Computed values

PET-OMat-S+D3(BJ) (machine-learned potential) predicts that K2VCl3F [Immm, orthorhombic] (remark: not the ground state; without LO-TO splitting) has a highest Γ-point phonon frequency of 452 1/cm. PET-MAD-S 1.6+D3(BJ) (machine-learned potential) gives YSc4N5 [I4/m, tetragonal] (remark: without LO-TO splitting) a highest Γ-point phonon frequency of 575 1/cm. rVV10 gives ZrSn2S6 [P-31m] (remark: without LO-TO splitting) a highest Γ-point phonon frequency of 309 1/cm. PET-OMAD-S (machine-learned potential) gives BaScAu [P4/nmm, tetragonal] (remark: without LO-TO splitting) a highest Γ-point phonon frequency of 223 1/cm.